{"formula": "non-crystalline HfO2 bearing 6.7 OH nm⁻², then with Cl in place of OH at 6.7 nm⁻²", "case": "recoil ejection of HfCl4 from the surface, HfCl4 (bridging ligands included) given a 11.8 eV kick normal to and out of the surface, 2 Hf-O and 4 Cl-Hf bonds to the surface, Hf lying 2.37 Å below the top atom, 1.19 nm² lateral cell, 0 K, one MD run", "xc": "r2SCAN molecular dynamics", "remark": "a learned potential made the glass", "greatest force pulling the HfCl4 back [eV/Å]": 6.61, "rise of the HfCl4 at the greatest force [Å]": 0.72, "angle of its flight from the normal (as the HfCl4 comes clear) [degrees]": 19, "kinetic energy of its lateral motion (as the HfCl4 comes clear) [eV]": 0.07, "kinetic energy of its rotation and vibration (as the HfCl4 comes clear) [eV]": 1.50, "kinetic energy of the slab (as the HfCl4 comes clear) [eV]": 1.30}